PET-OMAD-S (machine-learned potential) gives a neutral Ta vacancy in TaWSSe3 in P3m1 (24-atom cell, from the pure elements) (remark: doubtful: it includes the strain energy of another functional's geometry) a formation enthalpy of 4.18 eV.
PBEsol gives a neutral Ga-on-Sb antisite in GaSb in P3m1 (36-site supercell, μ_Ga at the Ga-rich limit) (remark: doubtful: it includes the strain energy of another functional's geometry) a formation enthalpy of 0.79 eV.
PBE predicts that a neutral Cd interstitial in ordered Cd₀.₅Zn₀.₅Se in Pmc2₁ (32-atom cell, chemical potentials of the pure elements) (remark: doubtful) has a formation enthalpy of 1.95 eV.
SevenNet-l3i5 (machine-learned potential) gives a neutral Te-on-Sb antisite (site 3 of 4) in ordered Sb₂Se₀.₅Te₂.₅ in P1 (30-atom cell, chemical potentials of the pure elements) a formation enthalpy of 0.57 eV.
PET-OMAD-S (machine-learned potential) gives a neutral vacant Sn site in cubic perovskite PbSnO₃ (40-atom cell, chemical potentials of the pure elements) a formation enthalpy of 9.35 eV.
MACE-MPA-0 (machine-learned potential) gives a neutral vacant Ca site in NaCl-type CaTe (32-site supercell, μ_Te at the Te-rich limit) a formation enthalpy of 0.63 eV.
PBEsol predicts that a neutral N vacancy (site 2 of 5) in Ga6N5As in P3m1 (36-atom cell, from the pure elements) has a formation enthalpy of 1.53 eV.
LDA gives a neutral vacant Ta site (next to 6 Si, 2 Ta and 4 W) in Ta₂WTiSi₄ in Pmm2 (32-atom cell, chemical potentials of the pure elements) (remark: doubtful: it includes the strain energy of another functional's geometry) a formation enthalpy of 2.67 eV.
PET-OMat-S (machine-learned potential) predicts that a neutral Mo-on-W antisite (next to 8 W) in ordered W₀.₆Mo₀.₄ in I4/mmm (25-site supercell, μ_W at the W-rich limit) has a formation enthalpy of -0.02 eV.
PBE gives a neutral La-on-Y antisite (next to 12 Al and 4 Y) in LaY₃Al₈ in P4̄m2 (24-atom cell, chemical potentials of the pure elements) a formation enthalpy of 0.23 eV.
PBE gives a neutral Ge vacancy in Ti5Ge3 in P63/mcm (32-atom cell, Ge-rich) (remark: doubtful: it includes the strain energy of another functional's geometry) a formation enthalpy of 3.55 eV.
PBE+D3(BJ) gives a neutral vacant Nb site in NbSnS₄ in P3m1 (24-atom cell, chemical potentials of the pure elements) a formation enthalpy of 4.71 eV.
AM05 gives a neutral vacant S site in CdZnSSe in R3m (28-atom cell, chemical potentials of the pure elements) (remark: doubtful: it includes the strain energy of another functional's geometry) a formation enthalpy of 2.28 eV.
PET-OMat-S (machine-learned potential) predicts that a neutral Cd interstitial in defect chalcopyrite CdAl2Se4 in I-4 (35-atom cell, from the pure elements) has a formation enthalpy of 1.81 eV.
PBE predicts that a neutral As-on-Ga antisite in GaAl₃As₃Sb in R3m (32-atom cell, chemical potentials of the pure elements) (remark: doubtful: it includes the strain energy of another functional's geometry) has a formation enthalpy of 1.69 eV.
PBEsol gives a neutral Ir-on-Re antisite in Hf₂ReIr in Fm3̄m (32-atom cell, chemical potentials of the pure elements) a formation enthalpy of -0.62 eV.